Computed values

triclinic C₁₂H₁₀Cd₂N₁₆ [P-1]
functional: r2SCAN+rVV10
ΔE_f: 0.18 eV/atom

Sc2Co3Sn [P63/mmc]
functional: r²SCAN
compression modulus: 119 GPa

monoclinic La₃CsCCl₆ [C2/m]
functional: r2SCAN+rVV10
electron occupation of the 2p subshell per carbon atom: 3.0
carbon 2p band centre (filled states only, valence band top at zero): -3.93 eV
electron occupation of the 3p subshell per chlorine atom: 5.4
chlorine 3p band centre (filled states only, valence band top at zero): -5.84 eV

Ca2Au3Sn [Pmm2]
functional: r²SCAN
density of states at the Fermi energy including spin-orbit interaction: 0.40 per eV per atom